Simulation summary

| formula | space group | case | functional | calculated lowest direct band-gap energy E_dir [eV] |
|---|---|---|---|---|
| Ba3InN3 | P63/m | constrained to the Ba3GaN3 lattice | HISS | 1.583 |
| KLiZnTe2 | P3m1 | - | CAM-B3LYP | 4.154 |
| GeHf3O8 | P2/m | - | DFT-LDA | 2.508 |
| MgBiO3 | R-3 | biaxial ε∥ = -2%, (10-10) plane | BEEF-vdW | 1.078 |
| BaMgBiH | P4/nmm | - | vdW-DF3-opt1 | 0.906 |
| Ga4Te2SeS | R3m | - | HSE06+D3 | 1.387 |
| Na2GeMoN4 | I-4 | - | DFT (PBEsol) | 1.954 |
| ScGa4AlN6 | P3m1 | - | HSE06 hybrid DFT | 3.270 |